Calculated properties

r²SCAN+rVV10 run on bare Cu₂O(111) surface, surface Cu atom (bonded to O, and to N of the adsorbate; 0.3 Å below the adsorbate-free surface's top heavy atom) beside reacted SiH2(NHtBu)2 (split into C8H21N2Si (on Cu and O) and OH (with O from the slab, with no bond to the surface)), adsorption density 0.81 nm⁻² (remark: another termination may be more stable; the surface is metastable, as it has a lower form; includes a rearrangement of the slab; other products may be lower) finished: bond length Cu-O = 1.89 Å, bond length Cu-N (to the adsorbate) = 1.99 Å